Rb2HgGeSe4 in I-42m, (001) surface, 6.9 Å film by PET-OMat-S (machine-learned potential) → surface energy γ 0.41 J/m^2
Ca$_{6}$Pd$_{2}$Ge in P$\bar{6}$2m, no. 189, (10$\bar{1}$0)-oriented surface, 13.4-Å-thick slab by DFT-HSE06 (remark: doubtful: it includes the strain energy of another functional's geometry) → surface energy γ 0.56 J/m^2
TaRh$_{2}$ in Cmmm, no. 65, (100)-oriented surface, 3.9-Å-thick slab by PET-OMAD-S (machine-learned potential) → surface energy γ 2.63 J/m^2
Nb$_{5}$CrMn$_{4}$ in P4/mmm, no. 123, (110)-oriented surface, 6.4-Å-thick slab by DFT-HSE06 (remark: doubtful: it includes the strain energy of another functional's geometry) → surface energy γ 1.26 J/m^2
ZrNbN in P4/nmm, no. 129, (100)-oriented surface, 6.6-Å-thick slab by DFT-PBEsol → surface energy γ 2.56 J/m^2
Cu$_{3}$Al in P3m1, no. 156, (11$\bar{2}$0)-oriented surface, 4.0-Å-thick slab by EAM (force field) → surface energy γ 1.44 J/m^2
Ag$_{4}$Zn$_{2}$Ga$_{5}$ in C2/m, no. 12, (001)-oriented surface, 6.3-Å-thick slab by PET-OMAD-S (machine-learned potential) → surface energy γ 0.85 J/m^2
MnCo2 in Cmcm, (001) surface, 5.8 Å film by DFT-PBEsol (remark: doubtful) → surface energy γ 3.07 J/m^2
In$_{3}$AlN$_{3}$P in P3m1, no. 156, (11$\bar{2}$0)-oriented surface, 8.9-Å-thick slab by CHGNet 0.3.0 (machine-learned potential) → surface energy γ 0.33 J/m^2
half-Heusler TiIrAs, (110)-oriented surface, 8.3-Å-thick slab by MACE-MPA-0 (machine-learned potential) → surface energy γ 1.65 J/m^2
Ca$_{2}$Pb in Pnma, no. 62, (100)-oriented surface, 11.0-Å-thick slab by DFT-PBEsol → surface energy γ 0.67 J/m^2
La$_{3}$Au$_{4}$Sn$_{2}$ in C2/m, no. 12, (010)-oriented surface, 7.0-Å-thick slab by HSE03 (remark: doubtful: it includes the strain energy of another functional's geometry) → surface energy γ 1.09 J/m^2
LaFeCN in P4/nmm, no. 129, (100)-oriented surface, 3.6-Å-thick slab by PET-OMat-S (machine-learned potential) → surface energy γ 1.38 J/m^2
LaAuCu$_{2}$ in R3m, no. 160, (11$\bar{2}$0)-oriented surface, 4.3-Å-thick slab by DFT-r2SCAN → surface energy γ 1.15 J/m^2
Sc4Ag2InAl in R-3m, (10-10) surface, 5.6 Å film by PET-OMat-S (machine-learned potential) → surface energy γ 1.16 J/m^2
CaCu$_{2}$Ge in P6$_{3}$/mmc, no. 194, (10$\bar{1}$0)-oriented surface, 10.7-Å-thick slab by PET-MAD-S 1.6 (machine-learned potential) → surface energy γ 1.36 J/m^2
MgPdGa in I4mm, no. 107, (100)-oriented surface, 8.1-Å-thick slab by MACE-MPA-0 (machine-learned potential) → surface energy γ 1.11 J/m^2
Bi$_{3}$Te$_{2}$Se$_{2}$ in C2/m, no. 12, (110)-oriented surface, 4.2-Å-thick slab by DFT-PBEsol → surface energy γ 0.31 J/m^2
Rb4OBr2 in I4/mmm, (100) surface, 8.1 Å film by PBEsol+D3 (remark: doubtful: it includes the strain energy of another functional's geometry) → surface energy γ 0.31 J/m^2
Ni in Fm-3m, (001) surface, 12.1 Å film by EAM (force field) → surface energy γ 1.75 J/m^2 [measured: Ni (Fm-3m): mean surface energy 2.28 J/m²]
Ti$_{3}$MoRh$_{2}$ in P$\bar{3}$m1, no. 164, (10$\bar{1}$0)-oriented surface, 11.3-Å-thick slab by DFT-r2SCAN → surface energy γ 2.69 J/m^2
Cs$_{2}$TaBr$_{2}$I$_{4}$ in C2/m, no. 12, (110)-oriented surface, 6.4-Å-thick slab by DFT-r2SCAN (remark: doubtful: it includes the strain energy of another functional's geometry) → surface energy γ 0.07 J/m^2
Ga$_{2}$NAs in R3m, no. 160, (11$\bar{2}$0)-oriented surface, 5.4-Å-thick slab by DFT-r2SCAN → surface energy γ 0.52 J/m^2
MgLaNi2Si2 in P-3m1, (11-20) surface, 6.1 Å film by DFT-PBEsol → surface energy γ 1.50 J/m^2
LiMgBN$_{2}$ in I$\bar{4}$m2, no. 119, (100)-oriented surface, 3.8-Å-thick slab by DFT-PBEsol → surface energy γ 0.69 J/m^2
Ta$_{2}$Mo$_{2}$C$_{3}$ in C2/m, no. 12, (001)-oriented surface, 5.2-Å-thick slab by PET-OMAD-S (machine-learned potential) → surface energy γ 2.27 J/m^2
TiMnFePt in F$\bar{4}$3m, no. 216, (110)-oriented surface, 8.5-Å-thick slab by optPBE-vdW (remark: doubtful: it includes the strain energy of another functional's geometry) → surface energy γ 2.05 J/m^2
GeSiC in I$\bar{4}$m2, no. 119, (100)-oriented surface, 6.6-Å-thick slab by DFT-HSE06 (remark: doubtful: it includes the strain energy of another functional's geometry) → surface energy γ 1.47 J/m^2
Pd$_{3}$In in Pm$\bar{3}$m, no. 221, (311)-oriented surface, 3.6-Å-thick slab by HISS (remark: doubtful: it includes the strain energy of another functional's geometry) → surface energy γ 1.46 J/m^2
ScZrZn$_{2}$ in Fm$\bar{3}$m, no. 225, (110)-oriented surface, 4.7-Å-thick slab by OFR2 (remark: doubtful: it includes the strain energy of another functional's geometry) → surface energy γ 1.47 J/m^2
Hf$_{2}$PdCu$_{2}$ in P4/mbm, no. 127, (100)-oriented surface, 3.4-Å-thick slab by r2SCAN+D3(BJ)-ATM → surface energy γ 2.15 J/m^2
Ca$_{3}$Mg$_{4}$ in P6$_{3}$/m, no. 176, (0001)-oriented surface, 8.2-Å-thick slab by DFT-r2SCAN → surface energy γ 0.57 J/m^2